Computed values

Q: What does GFN1-xTB (tight binding) give for Al2AsGa3P4 [R3m]?
A: The Voigt–Reuss–Hill shear modulus is 36.56 GPa, the Young's modulus (Voigt–Reuss–Hill average) is 92.88 GPa, the elastic stiffness coefficient c11 is 123.0 GPa, the elastic stiffness coefficient c12 is 44.02 GPa, the elastic stiffness coefficient c13 is 35.49 GPa and the elastic stiffness coefficient c33 is 130.2 GPa.